compound; symmetry; theory; bulk modulus [GPa]; expt.
zinc-blende GaSb; F-43m; r2SCAN; 53; bulk modulus = 57.8 GPa (zincblende)